* gaseous GeOF2⁺, doublet, cation of: difluorooxogermanium: ωB97X-D3(BJ) zero-point energy 0.195 eV
* NiAl (space group Pm-3m), free-standing 0.65 nm diameter [111] nanowire, 14 atoms per repeat, as Al7Ni7: PBEsol on rescaled r²SCAN geometries density of states at the Fermi level 0.536 states/(eV atom)
* gaseous AlMe(OMe)2⁺, doublet, cation of: dimethoxo(methyl)aluminium: ωB97X-D3(BJ) zero-point energy 3.195 eV
* baddeleyite-type HfO2, C atom occupying an O lattice site, charge +3, spin 1/2, on the O site with 3 Hf at a mean 2.08 Å, about C1 symmetry, nucleus: O with 1 C at 1.40 Å and 3 Hf at 2.19 to 2.60 Å, 1.4 Å from the atom with the most spin: DD-PBE0 on HSE06 geometries ¹⁷O isotropic hyperfine coupling constant -9.91 MHz, anisotropic ¹⁷O hyperfine coupling constant b (A∥ = a + 2b) -15.6 MHz, eQV_zz/h at the ¹⁷O nucleus -7.93 MHz, local spin population from Voronoi analysis 0.096 electrons
* the aqueous cleavage of the Si-Si bond of SiH(GeH3)(SiH3)-SiH3 (a cluster model of SiGe) by HF2⁻, 3 further explicit waters, etchant at 1 mol/L, associative path: ωB97M-V/SMD//B3LYP-D4 (remark: this method missed its lab check) gas-phase electronic contribution to ΔG‡ at 25 °C 19.8 kJ/mol, ΔΔG‡_solv (continuum model, 25 °C) 59.8 kJ/mol, zero-point energy contribution to the Gibbs free energy of activation at 25 °C -10.4 kJ/mol, thermal enthalpy part of the Gibbs energy barrier at 25 °C 2.0 kJ/mol, activation entropy term −TΔS‡ at 25 °C 49.9 kJ/mol
* 4H-SiC(0001), with one H on each top Si atom, after adsorbing 6.1 O per nm², cell area 0.98 nm²: r²SCAN+rVV10 (remark: a rebuilt layer, which a real surface needn't reach; on the hexagonally stacked one of this polytype's two terraces; this coverage is unstable against its neighbours, or a lower structure was missed; this method missed its lab check on level shifts) modification-induced vacuum level shift, measured against the potential deep inside the slab -2.08 eV
* an interstitial O2 molecule in amorphous InGaZnO4 (cooled at 3 K/ps), at a site beside a void where it rests at charge 0 as a triplet O2 molecule, with O bonded to no metal, and O bonded to no metal, Fermi level at the conduction band minimum, against O2 gas: r²SCAN (remark: a learned potential made the glass; not checked against measurements, and a related check on crystals missed; without dispersion; one site in one model; includes a lasting rearrangement of the glass) energy of formation for charge state -1 0.50 eV, energy of formation for charge state -2 0.54 eV
* SiH2 on fluorinated alpha-Al2O3(0001) with 15.3 bridge-bonded F per nm², adsorbed as the whole molecule, 0.73 per square nanometre: r²SCAN+rVV10 (remark: at best metastable, as a reacted form is lower in r2SCAN+rVV10) shortest nonbonded Si···F distance between adsorbate Si and surface F 2.46 Å, largest change in Si-H bond length on adsorption -0.001 Å
* (114)[1-10] symmetric tilt GB of C11b MoSi2 with an interstitial N solute, 1 solute atom per 0.81 nm²: RPBE (remark: not checked against measurements) ΔE_seg for the preferred segregation site, vs an interstitial site in bulk MoSi2 (<0 = bound) -2.27 eV
* the aqueous cleavage of the Si-N bond of Si(NH2)2(OH)-NHSiH3 (a cluster model of silicon nitride) by water (helped by NH4⁺), 3 further explicit waters, etchant at 1 mol/L, associative path: ωB97M-V/C-PCM//B3LYP-D4 (remark: this method missed its lab check) ΔG‡ of TS4 (Si–N bond scission) measured from the separated reactants at 25 °C 24.6 kJ/mol, G_rel of the product complex (25 °C, reference: infinitely separated reactants) -50.3 kJ/mol
* isolated neutral P–Ag atom pair, energies in the center-of-mass system, collision at zero impact parameter, lowest state found: scalar-relativistic r²SCAN (remark: not checked against measurements) distance of closest approach at 1000 eV 0.546 Å, distance of closest approach at 3000 eV 0.3722 Å
* Si in place of one Ni atom in the top plane of the Ni-terminated δ-Ni2Si(100) surface, axes b < a < c: r²SCAN+rVV10 on rescaled rev-vdW-DF2 geometries (remark: the same calculation in rev-vdW-DF2 missed its lab check on pure metals; the clean slab may be magnetic) formation energy of substitutional Si on the Ni site, referenced to solid Si and ferromagnetic solid Ni -0.16 eV